Calculated properties

r2SCAN predicts that InSe [I4/mmm] (remark: has imaginary modes) has a largest imaginary phonon frequency of -48 cm⁻¹. r2SCAN predicts that PbAl12O19 [P63/mmc] (remark: has imaginary modes) has a largest imaginary phonon frequency of -129 cm⁻¹, a phonon cutoff frequency of 897 cm⁻¹ and a highest Γ-point LO phonon wavenumber of 892 cm⁻¹. r2SCAN gives IrSrF₆ [R3̄] (remark: has imaginary modes) a largest imaginary phonon frequency of -30 cm⁻¹, a phonon cutoff frequency of 633 cm⁻¹ and a highest Γ-point LO phonon wavenumber of 633 cm⁻¹. r²SCAN+U gives MoFeSr₃O₇ [I4mm] (remark: has imaginary modes) a largest imaginary phonon frequency of -52 cm⁻¹, a phonon cutoff frequency of 863 cm⁻¹ and a highest Γ-point LO phonon wavenumber of 809 cm⁻¹. r²SCAN+U predicts that MnMgLa₂O₆ [C2/m] (remark: has imaginary modes) has a largest imaginary phonon frequency of -39 cm⁻¹ and a phonon cutoff frequency of 723 cm⁻¹. r2SCAN predicts that Cu₂La₂SrO₆ [I4/mmm] (remark: has imaginary modes) has a largest imaginary phonon frequency of -73 cm⁻¹, a phonon cutoff frequency of 656 cm⁻¹ and a highest Γ-point LO phonon wavenumber of 656 cm⁻¹. r2SCAN gives OsY₂Ba₃O₉ [P3̄m1] (remark: has imaginary modes) a largest imaginary phonon frequency of -107 cm⁻¹. r²SCAN+rVV10 gives Se₃S₂ [Cc] (remark: has imaginary modes) a largest imaginary phonon frequency of -17 cm⁻¹ and a phonon cutoff frequency of 425 cm⁻¹. r²SCAN+U gives Mn₂K₃F₇ [I4/mmm] (remark: has imaginary modes) a largest imaginary phonon frequency of -36 cm⁻¹, a phonon cutoff frequency of 510 cm⁻¹ and a highest Γ-point LO phonon wavenumber of 492 cm⁻¹. r²SCAN+rVV10 gives InBa₃Se₄Cl [I4/mcm] (remark: has imaginary modes) a largest imaginary phonon frequency of -30 cm⁻¹, a phonon cutoff frequency of 263 cm⁻¹ and a highest Γ-point LO phonon wavenumber of 263 cm⁻¹. r2SCAN gives Ta₂Ba₅O₁₀ [Cmc2₁] (remark: has imaginary modes) a largest imaginary phonon frequency of -75 cm⁻¹ and a phonon cutoff frequency of 802 cm⁻¹. r2SCAN predicts that TaCu₂SmSr₂O₈ [P4/mmm] (remark: has imaginary modes) has a largest imaginary phonon frequency of -197 cm⁻¹, a phonon cutoff frequency of 1002 cm⁻¹ and a highest Γ-point LO phonon wavenumber of 747 cm⁻¹. r2SCAN predicts that Nb₂TaO₆ [P4₂/mnm] (remark: has imaginary modes) has a largest imaginary phonon frequency of -67 cm⁻¹. r²SCAN+rVV10 gives Bi₄SiTe₇ [P3̄m1] (remark: has imaginary modes) a largest imaginary phonon frequency of -25 cm⁻¹, a phonon cutoff frequency of 226 cm⁻¹ and a highest Γ-point LO phonon wavenumber of 226 cm⁻¹. r²SCAN+rVV10 gives Re₂ZnO₈ [P3̄m1] (remark: has imaginary modes) a largest imaginary phonon frequency of -36 cm⁻¹ and a phonon cutoff frequency of 1053 cm⁻¹. r²SCAN+rVV10 predicts that MnYBa₃S₆ [R3̄c] (remark: has imaginary modes) has a largest imaginary phonon frequency of -141 cm⁻¹ and a phonon cutoff frequency of 309 cm⁻¹. r2SCAN predicts that Cu₂UO₁₀P₂ [C2/m] (remark: has imaginary modes) has a largest imaginary phonon frequency of -21 cm⁻¹, a phonon cutoff frequency of 1223 cm⁻¹ and a highest Γ-point LO phonon wavenumber of 1195 cm⁻¹. r2SCAN predicts that Rb₂S₂O₃·H₂O [C2/m] (remark: has imaginary modes) has a largest imaginary phonon frequency of -148 cm⁻¹, a phonon cutoff frequency of 3780 cm⁻¹ and a highest Γ-point LO phonon wavenumber of 3780 cm⁻¹. r2SCAN predicts that BaVS3 [Cmc21] (remark: has imaginary modes) has a largest imaginary phonon frequency of -27 cm⁻¹, a phonon cutoff frequency of 479 cm⁻¹ and a highest Γ-point LO phonon wavenumber of 479 cm⁻¹. r2SCAN gives SnBa₃O₄ [Pmn2₁] (remark: has imaginary modes) a largest imaginary phonon frequency of -136 cm⁻¹, a phonon cutoff frequency of 565 cm⁻¹ and a highest Γ-point LO phonon wavenumber of 558 cm⁻¹. r²SCAN+rVV10 predicts that CsPaCl5 [C2/c] (remark: has imaginary modes) has a largest imaginary phonon frequency of -15 cm⁻¹, a phonon cutoff frequency of 331 cm⁻¹ and a highest Γ-point LO phonon wavenumber of 331 cm⁻¹. r2SCAN predicts that Na2W2O7 [Cmc21] (remark: has imaginary modes) has a largest imaginary phonon frequency of -73 cm⁻¹, a phonon cutoff frequency of 1000 cm⁻¹ and a highest Γ-point LO phonon wavenumber of 973 cm⁻¹. r2SCAN gives RhSrF₆ [R3̄] (remark: has imaginary modes) a largest imaginary phonon frequency of -34 cm⁻¹, a phonon cutoff frequency of 654 cm⁻¹ and a highest Γ-point LO phonon wavenumber of 654 cm⁻¹. r²SCAN+rVV10 predicts that FeGeOSe [Pca2₁] (remark: has imaginary modes) has a largest imaginary phonon frequency of -20 cm⁻¹.